the Ru/o-Hf₀.₅Zr₀.₅O₂/Ru stack in short circuit ((111)-oriented Pca2_1 film, (0001)-oriented metal) (6 cation monolayers, chemically ordered alloy, epitaxially strained hcp Ru, ideal abrupt monodomain, nonpolar reference cubic fluorite, Al substituted for the electrode metal in the plane next to the film at the top interface, P pointing toward the bottom, away from the top interface) was studied in LDA on r²SCAN+rVV10 geometries (remark: not checked against measurements), where its internal electric field along the film normal (positive along the polarization) equals 5.6 MV/cm.

a wurtzite-phase Al₀.₇₅Y₀.₂₅N (0001) layer between two grounded Hf (0001) contacts (hcp hafnium contacts strained to fit a film 8 cation layers thick, ordered alloy with the less common cation in zigzag chains, single polarization domain) was studied in r²SCAN+rVV10 (remark: not checked against measurements; the electrode is strained by up to 5.0%; an interface reacted), where its internal electric field along the film normal (positive along the polarization) equals 3.0 MV/cm.

Within RPBE on r²SCAN+rVV10 geometries, a shorted capacitor of polar (Pca21) Hf0.5Zr0.5O2 (001) on Ti-ended TiN(111) and under Nb-ended NbN(111) (8 cation planes thick, ordered alloy, rock-salt TiN and rock-salt NbN strained to fit the film, abrupt single-domain model, polarization counted from cubic fluorite, polarized toward the top interface) (remark: not checked against measurements; an electrode reconstructed; a band edge may be pinned at the Fermi level) is found to have an internal electric field along the film normal (positive along the polarization) of -2.6 MV/cm.

a shorted MIM capacitor with a wurtzite Al₀.₆₇Sc₀.₃₃N(0001) dielectric and Mo(110) electrodes (8 cation planes thick, ordered alloy with zigzag chains of the rarer cation, at +2% biaxial strain, bcc Mo strained to fit the film, abrupt single-domain model) was studied in LDA on r²SCAN+rVV10 geometries (remark: not checked against measurements; the electrode is strained by up to 5.7%), where its internal electric field along the film normal (positive along the polarization) equals 1.2 MV/cm.

a tetragonal-phase (P4mm) PbTiO₃ (001) capacitor with a SrO-ended SrRuO₃(001) lower electrode and an Ir(001) upper electrode, shorted (17 cation planes with TiO₂ terminal layers, cubic perovskite SrRuO₃ plus fcc Ir taking the film's in-plane lattice constant, abrupt single-domain, negative polarization bound charge at the top interface) was studied in LDA on r²SCAN+rVV10 geometries (remark: not checked against measurements; carriers spilled into the film in r2SCAN+rVV10, so barriers and fields reflect a pinned band edge, not the interface), where its internal electric field along the film normal (positive along the polarization) equals -2.1 MV/cm.

Within self-consistent HSE06 on r²SCAN+rVV10 geometries, a shorted capacitor of polar (Pca21) Hf0.5Zr0.5O2 (001) between Si-ended CoSi2(001) electrodes (8 cation planes thick, ordered alloy, fluorite-type CoSi2 strained to fit the film, abrupt single-domain model, polarization counted from cubic fluorite) (remark: not checked against measurements; the electrode is strained by up to 5.1%; a hybrid is unreliable in the metal) is found to have an internal electric field along the film normal (positive along the polarization) of -0.3 MV/cm.

Within r²SCAN+rVV10, a short-circuited TiN(111)/Al₀.₆₇Sc₀.₃₃N(0001)/TiN(111) capacitor with a wurtzite film and Ti-terminated electrodes (8 cation planes thick, ordered alloy with zigzag chains of the rarer cation, rock-salt TiN strained to fit the film, single domain, with Si in place of all the outermost cations at its top interface, polarized toward the top interface) (remark: not checked against measurements; the electrode is strained by up to 5.6%) is found to have an internal electric field along the film normal (positive along the polarization) of 7.1 MV/cm.

a short-circuited HfN(110)/wurtzite AlN(0001)/HfN(110) capacitor (tFE = 8 cation layers, HfN (rock salt) strained to the FE, abrupt interfaces, single domain) was studied in r²SCAN+rVV10 (remark: not checked against measurements), where its internal electric field along the film normal (positive along the polarization) equals -6.5 MV/cm.

the Pt(001)/P4mm-PbZr₀.₅Ti₀.₅O₃(001)/Pt(001) junction in short circuit (16 cation planes thick, ending in (Zr,Ti)O2 below and PbO above, ordered alloy, fcc Pt strained to fit the film, abrupt single-domain model, polarized away from the top interface) was studied in r²SCAN+rVV10 (remark: not checked against measurements), where its internal electric field along the film normal (positive along the polarization) equals -3.4 MV/cm.

Within PBEsol on r²SCAN+rVV10 geometries, a shorted MIM capacitor with a wurtzite Al₀.₈₆B₀.₁₄N(0001) dielectric and Al(111) electrodes (monodomain ferroelectric 8 cation layers thick, fcc Al strained to be commensurate with it, less abundant cation ordered into zigzag chains, sharp interfaces) (remark: not checked against measurements; the electrode is strained by up to 5.2%; an electrode reconstructed) is found to have an internal electric field along the film normal (positive along the polarization) of 0.2 MV/cm.

an orthorhombic (Pca2_1) Hf₀.₅Zr₀.₅O₂(001) ferroelectric capacitor with Ti-terminated TiN(111) electrodes at zero bias (8 cation planes thick, ordered alloy, rock-salt TiN strained to fit the film, abrupt single-domain model, polarization counted from cubic fluorite, with Y in place of all the outermost cations and 1/2 O removed for each outermost cation at its top interface, polarized toward the top interface) was studied in TASK on r²SCAN+rVV10 geometries (remark: not checked against measurements), where its internal electric field along the film normal (positive along the polarization) equals -2.7 MV/cm.

Within PBEsol on r²SCAN+rVV10 geometries, an MFM capacitor of tetragonal (P4mm) PbZr₀.₅Ti₀.₅O₃ (001) with its VN(001) top and bottom electrodes shorted (17 cation planes thick, ending in PbO, ordered alloy, rock-salt VN strained to fit the film, abrupt single-domain model) (remark: not checked against measurements; carriers spilled into the film in r2SCAN+rVV10, so barriers and fields reflect a pinned band edge, not the interface) is found to have an internal electric field along the film normal (positive along the polarization) of 1.7 MV/cm.